Simulation summary

When trigonal MoGeC2 in P3m1, trigonal is calculated with DFT (PBEsol), the D(E) averaged from about 0.2 eV below to about 0.2 eV above EF is 0.419 states/eV per atom, the arithmetic mean of the Voigt and Reuss shear moduli is 82.38 GPa, the Hill-averaged Young's modulus is 218.1 GPa, the C11 is 315.5 GPa, the C12 is 122.1 GPa and the C13 is 147.9 GPa.
We ran HSE06 hybrid DFT on hexagonal W4SiC2P in P-6m2, hexagonal (on the lattice of Nb4SiC2P) and found that its D(E) averaged from about 0.2 eV below to about 0.2 eV above EF is 0.439 states/eV per atom.
When MgYRhCu in F-43m is calculated with r2SCAN meta-GGA, the D(E) averaged from about 0.2 eV below to about 0.2 eV above EF is 0.587 states/eV per atom, the average Fermi velocity is 5.784 10⁵ m/s, the intraband plasma frequency ωp (isotropic average) is 5.721 eV and the ρ × λ (directional average) is 9.267 10⁻¹⁶ Ω m².
When tetragonal ordered Zr2.5Ti0.5Sn in I4/mmm, tetragonal is calculated with LAK, the D(E) averaged from about 0.2 eV below to about 0.2 eV above EF is 1.056 states/eV per atom.
When tetragonal Ru2SrBGe2 in P4/mmm, tetragonal is calculated with r2SCAN meta-GGA, the D(E) averaged from about 0.2 eV below to about 0.2 eV above EF is 0.336 states/eV per atom, the intraband plasma frequency ωp (isotropic average) is 3.691 eV, the free-carrier plasma energy in the ab plane is 3.619 eV, the ħω_p,c is 3.829 eV, the ρ × λ (directional average) is 18.84 10⁻¹⁶ Ω m² and the ρλ perpendicular to the c-axis is 19.41 10⁻¹⁶ Ω m².
We ran HSE06 hybrid DFT on In4GaNSb4 in R3m and found that its D(E) averaged from about 0.2 eV below to about 0.2 eV above EF is 0.129 states/eV per atom.
We ran AM05 on Pt2CuAl in P4/mmm and found that its D(E) averaged from about 0.2 eV below to about 0.2 eV above EF is 0.188 states/eV per atom and its average Fermi velocity is 5.822 10⁵ m/s.
When cubic Mo4HfSc in F-43m, cubic (at 10 GPa) is calculated with optB88-vdW, the D(E) averaged from about 0.2 eV below to about 0.2 eV above EF is 0.729 states/eV per atom.